Simulation summary

[r2SCAN meta-GGA] YCuSb in P63/mmc: B_0 = 81 GPa
[DFT (PBEsol)] Nd2YSbO7 in C2221: B_0 = 140 GPa
[r2SCAN meta-GGA] Sc2AsP in I41/amd: B_0 = 97 GPa
[r2SCAN meta-GGA] HfTaSi in Pnma: B_0 = 179 GPa
[r2SCAN+rVV10] Zr3Ru4Bi in P4/mmm: B_0 = 190 GPa
[r2SCAN meta-GGA] Mn2Co2NiRhSn2 in P-4m2: B_0 = 168 GPa
[r2SCAN meta-GGA] Ni3CdB2 in C2/m: B_0 = 183 GPa
[r2SCAN meta-GGA] ZrTi4N5 in I4/m: B_0 = 282 GPa
[r2SCAN+rVV10] VO2F in Cc: B_0 = 41 GPa
[r2SCAN+rVV10] NaO3 in Pcca: B_0 = 30 GPa
[DFT-LDA] rock-salt ZrC in Fm-3m: B_0 = 248 GPa [lab value: bulk modulus 206 GPa (298 K)]
[r2SCAN meta-GGA] Rb2BeSiO4 in F-43m: B_0 = 109 GPa
[r2SCAN meta-GGA] TiCoRu2Al2 in P3m1: B_0 = 210 GPa
[r2SCAN+rVV10] HfGeSe3 in Pnma: B_0 = 26 GPa
[r2SCAN+U+rVV10] Co3Mn4O14 in P42/mnm: B_0 = 264 GPa
[r2SCAN+rVV10] GeSi5 in Pbam: B_0 = 91 GPa
[r2SCAN meta-GGA] TiO2 in P-1: B_0 = 85 GPa [lab value: TiO2 (rutile, P42/mnm): bulk modulus 216 GPa (isothermal)]
[r2SCAN meta-GGA] Na2B5C2N3 in C2221: B_0 = 113 GPa
[r2SCAN meta-GGA] B3AsO6 in P212121: B_0 = 9 GPa
[r2SCAN meta-GGA] Cu3S2 in R-3m: B_0 = 93 GPa
[r2SCAN meta-GGA] Y2Co3Ga in R-3m: B_0 = 99 GPa
[r2SCAN meta-GGA] BiSc3Ti5O16 in C2/m: B_0 = 106 GPa
[r2SCAN meta-GGA] NbMoCo2Si2 in Pmn21: B_0 = 244 GPa
[r2SCAN meta-GGA] Mg4PoSe3 in P-6m2: B_0 = 59 GPa
[r2SCAN meta-GGA] Ba4ZrW2O12 in R-3m: B_0 = 102 GPa
[r2SCAN meta-GGA] Sc4Hf3TaN8 in R-3m: B_0 = 252 GPa
[DFT (PBEsol)] Zr2ON2 in Pnma: B_0 = 243 GPa
[r2SCAN meta-GGA] WCo3Ni2 in P-62m: B_0 = 249 GPa
[r2SCAN+rVV10] GeSi7C8 in F-43m: B_0 = 225 GPa
[r2SCAN meta-GGA] TiBe2C2 in Pnnm: B_0 = 139 GPa
[r2SCAN+rVV10] BiMg3Al5Te9 in Pm: B_0 = 30 GPa
[r2SCAN meta-GGA] Y2Cu15 in R-3m: B_0 = 126 GPa